Computed values

crystal  space group  system  method  remark  result
GaAl3P4  P-43m  vanadium (V, which isn't a vacancy) on Al's site, an ordered alloy  DD-RSH-CAM  less sure for a partly filled d or f shell; this method missed its lab check  transition level above valence band (0/-1) 1.93 eV; transition level below conduction band (0/-1) 0.53 eV
amorphous Si2N2O with 1.7 NH2, 3.4 OH and 3.4 NH per nm²  -  etch step (*NH)2(*O)SiF + HF(g) → (*NH)(*O)SiF2 + *NH2 (HF breaking the Si-N back bond, with a neighbouring group of the surface as the proton's relay), at a site where one Si atom starts bonded to F at 1.59, O at 1.64, N at 1.69, N at 1.71 Å, 1.18 nm² cell  HSE06-D3(BJ)//r²SCAN+rVV10  not checked against measurements; its edge-sharing tetrahedra may be unusually reactive; one patch of a glass that a learned potential made; one site of one small amorphous model; the surface is metastable, as it has a lower form  reaction energy (from the separated reactants to the product) -1.14 eV
arsenic dangling bond with two Ga and one In back-bond neighbors near the interface between Al2O3 and In0.5Ga0.5As(110)  -  1.0 Å into the In0.5Ga0.5As from interface 1, the upper (110) face of In0.5Ga0.5As against Al2O3, total charge 0, reaction: among the atoms of As• + HCl, a step that breaks As-Ga, Al-O, Al-O, Al-O, Al-Cl and O-H and forms As-Cl, Ga-O, Al-O, Al-H, O-Al, Al-O and Al-H  RPBE  one path at one site in one model; a more direct path may be much lower; may include a change elsewhere in the stack; the reactants have a lower arrangement; not checked against measurements  forward barrier 1.76 eV
oxidation of the Si-Si bond of cluster-model silicon, SiH3-SiH3, by H2O2 in water  -  6 further explicit waters, etchant at 1 mol/L, a second alternative to the lowest path found, multistep oxidation  r²SCAN-D4/SMD//B3LYP-D4  this method missed its lab check  Gibbs energy barrier at 25 °C (largest rise from the reactants or any minimum reached first) 83.1 kJ/mol
m-HfO2  -  vanadium at the hafnium position, charge +2, spin 1/2, about C1 symmetry, nucleus: O with 1 V at 1.87 Å and 3 Hf at 2.29 to 2.78 Å, 2.44 Å from the atom with the most spin  r²SCAN on HSE06 geometries  a lower, rearranged state exists  quadrupole coupling eQVzz/h of ¹⁷O 2.05 MHz; net spin on the atom (in its Voronoi cell) 0.107 electrons
α-Al2O3  R-3c  N on O's site next to Zn on Al's site, charge -1, spin 1/2, about C1 symmetry, nucleus: Zn with 5 O at 1.94 to 2.19 Å and 1 N at 2.20 Å, part of the defect, 2.2 Å from the atom with the most spin  HSE06  the isotropic part lacks core polarization  isotropic ⁶⁷Zn hyperfine coupling a 2.08 MHz; axial ⁶⁷Zn hyperfine coupling b (A∥ = a + 2b) 5.52 MHz
O vacancy near the interface of orthorhombic Hf0.5Zr0.5O2(100) on amorphous SiO2  -  0.3 Å into the orthorhombic Hf0.5Zr0.5O2 from interface 2, total charge 0, reaction: the O vacancy + H2 → 2 H on its cations  r²SCAN+rVV10  one path at one site in one model; may include a change elsewhere in the stack; not checked against measurements  energy of the initial state relative to the neutral site alone and H2 in the gas -0.09 eV; energy of the transition state relative to the neutral site alone and H2 in the gas 0.84 eV; energy of the final state relative to the neutral site alone and H2 in the gas -0.54 eV
α-cristobalite SiO2(101) with 4.9 single silanols per nm², after adding 2.5 HCl per nm²  -  one impact of a neutral 50 eV Ar atom, incident along the normal, aimed at a point 0.1 Å from the highest Si atom, on a line that passes 1.16 Å from H 0.5 Å above the top and 0.81 Å from O 0.1 Å below the top, slab at 0 K, at the moment of the greatest force on the projectile  RPBE on r²SCAN geometries  not checked against measurements; one trajectory, not a mean  potential energy (relative to the slab at rest and the projectile far away) 12.47 eV